At the PBE level, ordered Cd0.75Zn0.25S0.5Se0.5 (space group Pm) shows a mean distance from Se to its 4 nearest neighbours of 2.624 Å.

At the PBE level, ordered Cd0.75Zn0.25S0.5Te0.25Se0.25 (space group Pm) (superlattice with a 2 + 2 repeat) shows a mean distance from Se to its 4 nearest neighbours of 2.636 Å and a mean distance from Te to its 4 nearest neighbours of 2.769 Å.

According to PBE, ordered Mg0.25Cd0.75Se0.5S0.5 (space group Cmm2) (superlattice with a 1 + 1 repeat) has a mean distance from Se to its 4 nearest neighbours of 2.646 Å.